Simulation summary

GGA-PBEsol predicts that a (001) film of Fe (about 14 Å thick, with Cu for the outermost Fe) (remark: doubtful) has an average nearest-neighbor distance ⟨d_NN⟩ of 2.406 Å, a height difference Δz between the highest and lowest atoms of 12.49 Å and a first-neighbor distance from a substitutional site to the film's host atoms of 2.507 Å.